Calculated properties

Crystal; Space group; System; Method; Remark; Result
HfTe₂; P6₃mc, No. 186; -; rev-vdW-DF2; -; density of states within about 0.2 eV of the Fermi level 0.301 states/eV per atom
Cd4SnSiO8; P2/m; at 1.5 GPa; MACE-MPA-0 (machine-learned potential); -; volume 12 Å³ per atom
SbCl₅; P6₃/mmc, No. 194; -; DFT-LDA; -; electron effective mass 0.30 electron masses
CaInBr₃; R3m, No. 160; using the CaInCl₃ cell parameters; PET-OMAD-S (machine-learned potential); -; "shear modulus (Hill average) 7.57 GPa; Young's modulus (Hill average) 21.20 GPa; elastic constant C11 44.57 GPa; elastic constant C12 31.39 GPa; elastic constant C13 33.12 GPa; elastic constant C33 37.60 GPa"
Tl₂CdPbS₄; I4̄2m, No. 121; -; SevenNet-0 (machine-learned potential); -; volume 27 Å³ per atom
VCoSi; P6̄2m, No. 189; -; MACE-MPA-0 (machine-learned potential); without LO-TO splitting; highest zone-center phonon 438 cm⁻¹
Ta₄RhFe₃; P4/mmm, No. 123; -; HSE; -; magnetic moment 0.6 μB per atom
TiMoS2Te2; P-6m2; -; optPBE-vdW; -; calculated band gap 0.0 eV